At the DFT-r2SCAN level, the recoil ejection of HfCl from the surface of amorphous HfO2 with 6.7 OH per nm², then modified (OH replaced by Cl: 6.7 per nm²) (kick along the outward normal to the group HfCl as a whole with ligands that it shared with its neighbours, which has 3 Hf-O, 3 Hf-Cl and 1 Cl-Hf bonds to the surface and whose Hf lies 3.66 Å below the highest atom, 1.19 nm² cell at 0 K) (remark: a learned potential made the glass) shows a mean Bader charge ⟨q_Cl⟩ of its bonding partners before the recoil of -0.67 e, a mean Bader charge ⟨q_Hf⟩ of its bonding partners before the recoil of 2.59 e and a mean Bader charge ⟨q_O⟩ of its bonding partners before the recoil of -1.27 e.